## Ti2NbO6 (space group P-31m)
DFT-HSE06 results
calculated band gap E_g: 1.09 eV

## triclinic C5H12MnN2O9 (space group P-1)
r²SCAN+U+rVV10 results
formation enthalpy: -0.91 eV/atom

## monoclinic ZnCdTeSe (space group Cc)
r²SCAN+rVV10 results
m_e* (DOS): 0.11 mₑ
CB effective density of states at 300 K: 8.5e+17 cm⁻³
energy separation to the next conduction band: 1.46 eV
effective mass of a hole (m*_h): 0.49 mₑ
hole DOS effective mass: 0.69 mₑ
300 K effective density of valence-band states N_V: 1.4e+19 cm⁻³

## monoclinic ErCsP2O7 (space group P2_1/c)
DFT-r2SCAN results
average partial charge on cesium by Bader partitioning: 0.91 e
average partial charge on erbium by Bader partitioning: 2.33 e
average partial charge on phosphorus by Bader partitioning: 3.88 e
average partial charge on oxygen by Bader partitioning: -1.57 e

## cubic Mg3AgSe4 (space group Pm-3m)
DFT-r2SCAN results
shortest Ag–Se distance: 2.74 Å
shortest Mg–Se distance: 2.74 Å

## KVBrCl6 (space group C2)
DFT-HSE06 results
calculated band gap E_g: 2.35 eV

## orthorhombic Gd2CN3Cl (space group Cmmm)
DFT-r2SCAN results
ΔE to next VB (same spin): 0.39 eV

## B27 CuY
DFT-r2SCAN results
density of states at the Fermi level: 0.62 per eV per atom

## rhombohedral Al7Ag2Ca2Sr (space group R-3m)
DFT-r2SCAN results
G: 46.3 GPa
Young's modulus: 113 GPa
negative ratio of transverse to axial strain: 0.22
density: 3.83 g/cm3
bulk modulus: 67.4 GPa
universal anisotropy index A^U: 0.04

## tetragonal Be3Ru2 (space group P4/mbm)
DFT-r2SCAN results
occupation n_4d per Ru atom: 7.2
occupied Ru 4d band center relative to the Fermi level: -3.08 eV

## hexagonal CaRbP3O9 (space group P-6c2)
r²SCAN shifted to the HSE06 gap results
direct absorption onset at α = 1 μm⁻¹: 8.29 eV
calculated energy difference ΔE (absorption onset minus band gap): 1.33 eV
direct absorption onset at α = 10 μm⁻¹: 9.02 eV
α at 589 nm (direct transitions only): 0.00 per μm
photovoltaic efficiency limit of a 0.5 μm film from direct optical transitions: 0.0 %

## monoclinic RhCuRbCl6 (space group C2)
r²SCAN+rVV10 results
m_e* (DOS): 10 mₑ
CB effective density of states at 300 K: 8e+20 cm⁻³
ΔE to next CB (same spin): 1.31 eV
ΔE from CBM to opposite-spin CBM: 1.34 eV
effective mass of a hole (m*_h): 11 mₑ
hole DOS effective mass: 5.1 mₑ

## orthorhombic MoSnCsF6 (space group Imma)
r²SCAN+U results
largest sphere-integrated spin magnetic moment: 1.72 μ_B
energy of the lowest competing magnetic order relative to the lowest altermagnetic order: -0.4 meV per magnetic atom

## 1T-NiLi2O2
r²SCAN+U results
G: 83.5 GPa
Young's modulus: 206 GPa
negative ratio of transverse to axial strain: 0.23
density: 4.18 g/cm3
bulk modulus: 127 GPa
universal anisotropy index A^U: 0.24

## monoclinic GaCuLaSrO5 (space group Cm)
DFT-r2SCAN results
C46: 6.1 GPa

## Co3Sn2Se2 (space group R-3m)
DFT-r2SCAN results
on-site magnetic moment m_Co: 0.46 μ_B

## monoclinic Rb2Fr3IO6 (space group C2/m)
DFT-r2SCAN results
shortest I–O distance: 1.91 Å
shortest Rb–O distance: 2.89 Å
shortest Fr–O distance: 2.95 Å

## monoclinic Ga8AuPd2 (space group C2/m)
DFT-r2SCAN results
imaginary part of the interband dielectric function at 0.5 eV: 67
imaginary part of the interband dielectric function at 0.75 eV: 59
imaginary part of the interband dielectric function at 1 eV: 57
imaginary part of the interband dielectric function at 1.25 eV: 58
imaginary part of the interband dielectric function at 1.5 eV: 49
imaginary part of the interband dielectric function at 2 eV: 37

## tetragonal FeCuSr2O6 (space group P4/mmm)
r²SCAN+U results
mean atomic volume: 11.3 Å³/atom

## cubic Ta2Sr2O7 (space group Fd-3m)
DFT-r2SCAN results
electric field gradient V_zz at Sr: -22.5 ×10²¹ V/m²
electric field gradient asymmetry η at the strontium nucleus: 0.00
Sr NQCC (absolute value): 166 MHz
maximum strontium nuclear quadrupole resonance (NQR) frequency: 27.6 MHz
electric field gradient V_zz at Ta: -3.47 ×10²¹ V/m²
electric field gradient asymmetry η at the tantalum nucleus: 0.00

## orthorhombic IrPd2Te2 (space group Ibam)
DFT-r2SCAN results
ω_p: 3.47 eV
rms Fermi velocity ⟨v_F²⟩^(1/2): 5.45 ×10⁵ m/s
interconnect figure of merit ρλ: 23.6 ×10⁻¹⁶ Ω m²
ħω_p,min: 3.21 eV
maximum plasma frequency: 3.62 eV
ρλ along the most favorable axis: 20.6 ×10⁻¹⁶ Ω m²

## monoclinic Ag2YGeSe4 (space group Cm)
DFT-r2SCAN results
formation enthalpy: -0.76 eV/atom

## hexagonal Sn3ZnSr2 (space group P6_3/mmc)
DFT-r2SCAN results
imaginary part of the interband dielectric function at 3 eV: 18
imaginary part of the interband dielectric function at 5 eV: 5.5

## rhombohedral VKRb2I6 (space group R-3)
r²SCAN+U+rVV10 results
mean atomic volume: 42.3 Å³/atom